Computed values

a regular Si-Si bond + H near the SiO2/Si(001) interface (model 2) (1.9 Å on the silicon side of interface no. 1) was studied in r2SCAN meta-GGA (remark: one site in one model; the passivant doesn't stay bonded at the defect; the defect moves or rebonds away from this site; includes a wider rearrangement of the stack; the same calculation in HSE06 missed its lab check), where its +1/0 CTL with respect to the VBM of Si equals 0.41 eV and its 0/-1 CTL with respect to the VBM of Si equals 0.65 eV.

Within HISS, interstitial H near the interface of HfO2/SiO2 on Si(001) (0.7 Å into the Si from interface 1, the upper (001) face of Si against SiO2, bonded to 2 Si at charge +1, bonded to 1 Si at charge -1) (remark: one site in one model; the same calculation in HSE06 missed its lab check) is found to have a +1/-1 CTL with respect to the VBM of Si of 1.15 eV.

nitrogen vacancy (V_N) in the vicinity of the Si4O5N2/Si(001) interface (0.1 Å from interface 2 in a-Si4O5N2, coordinated by 3 Si) was studied in HSE06 hybrid DFT (remark: one site in one model; the defect moves or rebonds away from this site; includes a wider rearrangement of the stack; this method missed its lab check), where its +1/-1 CTL with respect to the VBM of Si equals 0.89 eV, its E_CBM(Si) − ε(+1/-1) equals 0.24 eV, its trap energy E_T − E_V for the +1/-1 transition, with respect to the a-Si4O5N2 valence band equals 3.11 eV and its E_CBM(a-Si4O5N2) − ε(+1/-1) equals 2.90 eV.

interstitial hydrogen near the interface between Si3N4 and Si(001) (site in a-Si3N4 at 1.5 Å from interface no. 1, bound to 1 N in the +1 state and to 1 Si in the -1 state) was studied in HISS (remark: one site in one model; the same calculation in HSE06 missed its lab check), where its +1/-1 CTL with respect to the VBM of Si equals 1.27 eV.